Calculated properties

| Formula | Space group | System | Method | Result |
|---|---|---|---|---|
| BiCd2 | #191 | using the In2Bi cell parameters | PBE | average nearest-neighbor distance ⟨dNN⟩ 3.244 Å; average distance from the Cd site to its 11 nearest neighbors 3.450 Å |
| fluorite-type CoSi2 | Fm-3m | +1.6% biaxial strain in the (001) plane, other dimensions held | PBEsol | average nearest-neighbor distance ⟨dNN⟩ 2.325 Å; d_min(Co–first shell) 2.325 Å; distance from cobalt to the furthest atom in its first coordination sphere 2.325 Å |